First-principles data

Cs2HgZn2Se4 (space group C2/m, No. 12); r2SCAN+rVV10; Hg quadrupolar coupling constant CQ (absolute value): 430 MHz; highest Hg NQR frequency: 215 MHz
HfIrGa2 (space group Cmcm, No. 63); r2SCAN; Ir quadrupolar coupling constant CQ (absolute value): 345 MHz; highest Ir NQR frequency: 181 MHz
Ba2Ir2Ga2B (space group C2/m); r2SCAN; Ir quadrupolar coupling constant CQ (absolute value): 211 MHz; highest Ir NQR frequency: 109 MHz
K3Na2AuP2 (space group P6_3/mmc, No. 194); r2SCAN+rVV10; Au quadrupolar coupling constant CQ (absolute value): 894 MHz; highest Au NQR frequency: 447 MHz
BaSr2Au (space group R-3m); r2SCAN; Sr quadrupolar coupling constant CQ (absolute value): 4.48 MHz; highest Sr NQR frequency: 0.747 MHz; principal component of the electric field gradient at the gold site: 2.43 ×10²¹ V/m²; EFG asymmetry parameter η at the Au site: 0.00; Au quadrupolar coupling constant CQ (absolute value): 32.1 MHz; highest Au NQR frequency: 16.1 MHz
Sc3PdAu2 (space group P4/mmm); r2SCAN; Au quadrupolar coupling constant CQ (absolute value): 18.9 MHz; highest Au NQR frequency: 9.44 MHz
BaAuGa (space group P-6m2, No. 187); r2SCAN; Au quadrupolar coupling constant CQ (absolute value): 513 MHz; highest Au NQR frequency: 256 MHz; principal component of the electric field gradient at the gallium site: 6.69 ×10²¹ V/m²; EFG asymmetry parameter η at the Ga site: 0.00; Ga quadrupolar coupling constant CQ (absolute value): 27.7 MHz; highest Ga NQR frequency: 13.8 MHz
Y3Ru2Au (space group P4/mmm); r2SCAN; Au quadrupolar coupling constant CQ (absolute value): 201 MHz; highest Au NQR frequency: 101 MHz
CsNdHgSe3 (space group Cmcm, No. 63); r2SCAN+rVV10; Hg quadrupolar coupling constant CQ (absolute value): 177 MHz; highest Hg NQR frequency: 89.4 MHz
ScHf2Pt2 (space group P4/mbm, No. 127); r2SCAN; Hf quadrupolar coupling constant CQ (absolute value): 1347 MHz; highest Hf NQR frequency: 285 MHz; principal component of the electric field gradient at the platinum site: 35.5 ×10²¹ V/m²; EFG asymmetry parameter η at the Pt site: 0.18
KCr4VSe8 (space group P-1, No. 2); r2SCAN; V quadrupolar coupling constant CQ (absolute value): 8.24 MHz; highest V NQR frequency: 1.75 MHz
Ca2IrInC (space group P4/mmm); r2SCAN; Ir quadrupolar coupling constant CQ (absolute value): 1386 MHz; highest Ir NQR frequency: 693 MHz
Sr2Pd3AuSb4 (space group P-4m2, No. 115); r2SCAN; Au quadrupolar coupling constant CQ (absolute value): 45.7 MHz; highest Au NQR frequency: 22.8 MHz
Sc3Ir2In3 (space group P-62m, No. 189); r2SCAN; Ir quadrupolar coupling constant CQ (absolute value): 338 MHz; highest Ir NQR frequency: 169 MHz
Zr4IrBi2 (space group I4/mcm, No. 140); r2SCAN; Ir quadrupolar coupling constant CQ (absolute value): 72.0 MHz; highest Ir NQR frequency: 36.0 MHz; EFG asymmetry parameter η at the Bi site: 0.29
CuAuGa2 (space group Imm2); r2SCAN; Au quadrupolar coupling constant CQ (absolute value): 123 MHz; highest Au NQR frequency: 64.8 MHz
Cu2AuSiSe4 (space group I-42m, No. 121); r2SCAN; Au quadrupolar coupling constant CQ (absolute value): 134 MHz; highest Au NQR frequency: 66.8 MHz
La4RuAu (space group C2/c, No. 15); r2SCAN; Au quadrupolar coupling constant CQ (absolute value): 257 MHz; highest Au NQR frequency: 136 MHz
Ni2IrSb (space group P4/mmm, No. 123); r2SCAN; Ir quadrupolar coupling constant CQ (absolute value): 454 MHz; highest Ir NQR frequency: 227 MHz
CaAu2Zn5 (space group Immm, No. 71); r2SCAN; Au quadrupolar coupling constant CQ (absolute value): 221 MHz; highest Au NQR frequency: 122 MHz
KAu2F7 (space group C2/c, No. 15); r2SCAN; Au quadrupolar coupling constant CQ (absolute value): 318 MHz; highest Au NQR frequency: 171 MHz
La2HgO2S2 (space group P4_2/nmc, No. 137); r2SCAN; Hg quadrupolar coupling constant CQ (absolute value): 52.3 MHz; highest Hg NQR frequency: 26.2 MHz
Ba2Ir2Ge2B (space group C2/m); r2SCAN; Ir quadrupolar coupling constant CQ (absolute value): 159 MHz; highest Ir NQR frequency: 80.0 MHz
BaAuAl (space group P4/nmm); r2SCAN; Au quadrupolar coupling constant CQ (absolute value): 79.6 MHz; highest Au NQR frequency: 39.8 MHz
Mg2Pd5Au (space group Pbam); r2SCAN; Au quadrupolar coupling constant CQ (absolute value): 181 MHz; highest Au NQR frequency: 90.9 MHz
Ba3Sr3AuIn2 (space group P-62m, No. 189); r2SCAN; Sr quadrupolar coupling constant CQ (absolute value): 13.2 MHz; highest Sr NQR frequency: 2.17 MHz; principal component of the electric field gradient at the gold site: 18.4 ×10²¹ V/m²; EFG asymmetry parameter η at the Au site: 0.00; Au quadrupolar coupling constant CQ (absolute value): 243 MHz; highest Au NQR frequency: 122 MHz
Mg14CoSb (space group P-6m2, No. 187); r2SCAN; Sb quadrupolar coupling constant CQ (absolute value): 89.9 MHz; highest Sb NQR frequency: 27.0 MHz
Zr3NiIr2Ga2Al (space group Amm2); r2SCAN; Ir quadrupolar coupling constant CQ (absolute value): 837 MHz; highest Ir NQR frequency: 420 MHz
PdAuBi4 (space group I4/mcm, No. 140); r2SCAN+rVV10; Au quadrupolar coupling constant CQ (absolute value): 36.6 MHz; highest Au NQR frequency: 18.3 MHz
CuAu2InTe4 (space group I-42m, No. 121); r2SCAN+rVV10; Au quadrupolar coupling constant CQ (absolute value): 58.6 MHz; highest Au NQR frequency: 29.3 MHz
Pd3Au2In3 (space group P6_3/mcm, No. 193); r2SCAN; Au quadrupolar coupling constant CQ (absolute value): 190 MHz; highest Au NQR frequency: 94.9 MHz
Ac2AgOsO8 (space group P-1, No. 2); r2SCAN; Os quadrupolar coupling constant CQ (absolute value): 516 MHz; highest Os NQR frequency: 265 MHz